Computed values

Q: What does PBEsol give for PbSn₅SeS₅ (P1)?
A: The mass density is 5.890 g/cm^3, the mean nearest-neighbour distance is 2.843 Å, the a is 7.102 Å, the b lattice parameter is 7.102 Å, the c is 7.113 Å and the average distance between Se and its 6 nearest neighbours is 2.957 Å.

Task: estimate the optB88-vdW result for Ca₂W₂N₅(1 1 0) surface (C2/m) (slab thickness = 14.0 Å) (remark: doubtful: the gap is so narrow that the bands may be crossed or inverted).
Answer: calculated bandgap energy 0.12 eV

Task: estimate the PBEsol result for NdRuAsO(1 0 0) surface (P4/nmm) (slab thickness = 4.0 Å).
Answer: net spin moment 0.73 Bohr magnetons per atom

Q: What does HSE06 give for Cs₂IrClBr₅(1 0 0) surface (I4mm) (slab thickness = 11.0 Å)?
A: The calculated bandgap energy is 0.94 eV.